DFT results

According to rev-vdW-DF2//r2SCAN+rVV10, the ligand transfer O* + NbF5 → O-NbF4* + F*, which hands F to a top Cu atom (originally bonded to 1 O) on bare Cu<sub>2</sub>O(111) surface (1.24 nm² cell) (remark: not checked against measurements; other bonds change too) has a reaction energy from the separated reactants to the product, at the best site found of -1.46 eV.
At the r2SCAN ΔSCF on r2SCAN+rVV10 geometries level, an F atom (bonded to Ta, and to Ru of the surface) of intact adsorbed TaF5 on Ru(0001), with a quarter layer of O in hcp hollows (2×2) (coverage 0.99 per nm²) (remark: not checked against measurements) shows a F 1s BE shift (adsorbate-free surface's work function added, ref. Ta-bound F in TaF<sub>5</sub> gas, 1.88 Å from its non-H neighbor) of -2.78 eV, an initial-state part of the F 1s shift (relative to F bonded to Ta in gaseous TaF5, 1.88 Å from its heavy neighbour, after adding the adsorbate-free surface's work function) of -0.11 eV and a final-state (screening) part of the F 1s shift (relative to F bonded to Ta in gaseous TaF5, 1.88 Å from its heavy neighbour, after adding the adsorbate-free surface's work function) of -2.67 eV.
According to optB88-vdW//PBE0-D3(BJ), the gas-phase reaction CH3CN → CH2CN + H has a 298 K enthalpy of reaction of 386.4 kJ/mol.
At the scalar-relativistic ωB97M-V level, an isolated pair of neutral H and In atoms (lowest electronic state found, spin-unrestricted) (remark: unlike r2SCAN's) shows a difference between the numbers of majority- and minority-spin electrons at 0.7 Å of 0.00 and a difference between the numbers of majority- and minority-spin electrons at 0.8 Å of 0.00.
At the harmonic transition-state theory on optB88-vdW//rev-vdW-DF2 level, the reaction Ti(CH3)2Cp2* → Ti(CH3)Cp2* + CH3* on Si-terminated C54-TiSi2(111) precovered with 8.8 Si per nm² (1.82 nm² cell) (remark: the same calculation in rev-vdW-DF2 missed its lab check on clean surfaces' barriers; a pose with a barely broken bond is lower; an adsorbed state may be short-lived; the search may have missed a lower arrangement of the layer; may be too fast, as any rise to the separated fragments isn't counted) shows a log10 k<sub>f</sub>(200 °C) in s⁻¹ of 11.2, a log10 k<sub>f</sub>(300 °C) in s⁻¹ of 11.3 and a log10 k<sub>f</sub>(400 °C) in s⁻¹ of 11.4.
According to ωB97M-V//ωB97X-D3(BJ), dissociative electron capture by gaseous SnCl<sub>4</sub>(NH<sub>3</sub>) to give SnCl<sub>3</sub>(NH<sub>3</sub>) + Cl⁻ (remark: not checked against measurements) has a thermochemical threshold at 0 K of -0.17 eV.
At the harmonic transition-state theory on rev-vdW-DF2 level, the reaction CH3* → CH2* + H* on Al/Ni-terminated NiAl(110) precovered with 8.5 CH3 per nm² (0.94 nm² cell) (remark: this method missed its lab check on clean surfaces' barriers; the layer rearranges into a higher form than its reference, and a lower one may exist) shows a log10 k<sub>f</sub>(200 °C) in s⁻¹ of 5.4, a log10 k<sub>f</sub>(300 °C) in s⁻¹ of 6.8, a log10 k<sub>f</sub>(400 °C) in s⁻¹ of 7.8 and a log10(k<sub>rev</sub>/s⁻¹) at 300 °C, per site at unit coverages of 8.0.
At the HSE06 level, a water molecule taken up intact or as two OH groups by a loosely packed amorphous InGaZnO<sub>4</sub> network of density 4.75 g/cm³ (at a site beside a void where it rests at charge 0 as two hydroxyls, with O bonded to Ga at 1.89 Å, Ga at 2.19 Å, and O bonded to Zn at 1.88 Å, In at 2.20 Å, Fermi level at the conduction band minimum, against water vapour) (remark: a learned potential made the glass; not checked against measurements, and a related check on crystals missed; without dispersion; one site in one model; includes a lasting rearrangement of the glass) shows a formation energy at charge 0 of -1.30 eV.
According to PBEsol + Boltzmann transport with a constant mean free path, Au<sub>2</sub>Pb [Fd-3m] (r2SCAN structure) (remark: not checked against measurements) has a transverse orbital magnetoresistance Δρ/ρ at Bλ = 100 T nm (averaged over three axes) of 9.4 %, a transverse orbital magnetoresistance Δρ/ρ at Bλ = 1000 T nm (averaged over three axes) of 260 %, an orbital Δρ/ρ (B ∥ I, three-axis average, Bℓ = 100 T nm) of 2.9 % and an orbital Δρ/ρ (B ∥ I, three-axis average, Bℓ = 1000 T nm) of 21 %.
According to r2SCAN on HSE06 geometries, a vacancy of O in HfO2 [Pca21] (charge +1, spin 1/2, on the O site with 3 Hf at a mean 2.10 Å, about C1 symmetry, nucleus: O with 3 Hf at 2.01 to 2.19 Å, 3.73 Å from the atom with the most spin) (remark: the electron may be partly the host's own) has a nuclear quadrupole coupling constant of ¹⁷O of 1.72 MHz and a site spin magnetisation (Voronoi-cell integration) of 0.037 electrons.
According to r2SCAN+rVV10, the reaction Ru(acac)2(CO)2 → Ru(acac)2(CO)* + CO (Ru(acac)2(CO)2 = bis(acetylacetonato)dicarbonylruthenium) on methylated a-SiO<sub>2</sub> (SiOCH model) with 2.8 Si-CH<sub>3</sub> and 1.4 OH per nm² (1.45 nm² cell) (remark: not checked against measurements; one patch of a glass that a learned potential made; the slab may have a lower form) has a reaction energy with the products still adsorbed, referenced to the separated reactants of 0.43 eV, a reaction energy to the fully separated products, referenced to the separated reactants of 0.68 eV and a by-product desorption energy of 0.25 eV.
At the transition-state theory on rev-vdW-DF2//r2SCAN+rVV10 level, the etch step *NbO + *F → NbOF(g) (the Nb is an adatom, and takes F from the terrace) on Nb(110) with 3.3×10¹⁴ F/cm² on its terrace (1.23 nm² cell) (remark: not checked against measurements; its electronic state is in doubt; the products lie above the transition state) shows a log10 of the rate constant for crossing the barrier (in s⁻¹) at 25 °C of 4.7, a log10 of the rate constant for crossing the barrier (in s⁻¹) at 250 °C of 8.3 and a log10 of the rate constant for crossing the barrier (in s⁻¹) at 600 °C of 10.3.